First-principles data

- Cu2GaBSe3S (Pm): DFT-r2SCAN mean distance from Se to its nearest neighbour 2.116 Å, mean distance from S to its nearest neighbour 1.949 Å